DFT results

| compound | symmetry | system | theory | remark | result |
|---|---|---|---|---|---|
| Zr2PtPdAl2 | #187 | neutral Zr monovacancy, supercell size: 36 atoms | r2SCAN | - | mean outward relaxation of the nearest neighbours around the defect -0.116 Å; greatest distance moved by any host atom 0.404 Å |
| CuSn2S4 | I41/amd | Ag substituting for Cu, 1 in 4 | r2SCAN | - | density of states within about 0.4 eV of the Fermi energy 0.382 states/eV per atom |
| kesterite Cu2ZnSnS4 | - | C on the S site, sublattice concentration 1/16 | r2SCAN | doubtful | total magnetic moment per cell 0.148 μB; highest spin moment of any atom 0.062 μB |
| Ca4Sb2N | - | (100) thin film, with a thickness of about 10 Å, orientation given in the ordered crystal's own axes | mBEEF | - | density of states within about 0.2 eV of the Fermi energy 0.886 states/eV per atom |
| NbCrTe5 (010) | #11 | thickness t = 5.7 Å | PBEsol+DMFT | - | maximum dynamically screened moment of a d shell in the paramagnetic state 4.028 μB; largest unscreened (instantaneous) d-shell local moment 4.159 μB |
| Ta4WC5 | - | (100) film, about 14 Å thick ({211} on the underlying cubic axes), with Nb for the outermost Ta | HSE06 | - | density of states within about 0.2 eV of the Fermi energy 0.370 states/eV per atom |
| NbMo4CuAl2 | #6 | - | r2SCAN | - | density of states within about 0.4 eV of the Fermi energy 0.565 states/eV per atom |
| TaMo3Se6Te2 | #8 | - | r2SCAN | - | density of states within about 0.4 eV of the Fermi energy 0.364 states/eV per atom |
| InGaAl4Sb6 | #6 | Tl on the In site, sublattice concentration 1/4 | HSE06 | - | calculated widest band gap in the vicinity of the Fermi level 1.248 eV; calculated occupied-unoccupied gap 1.248 eV |
| MnRuNiAl (110) | #216 | thickness t = 6.2 Å | r2SCAN | - | net magnetic moment μ 1.1 μ_B/atom |
| Hg2Zn2S3Se | #6 | - | r2SCAN | - | a-axis length 6.989 Å; lattice constant b 4.034 Å; cell length c 7.046 Å |
| Zr2Pd9Al | #123 | Sc on the Zr site, sublattice concentration 1/4 | mBEEF | - | density of states within about 0.4 eV of the Fermi energy 0.463 states/eV per atom |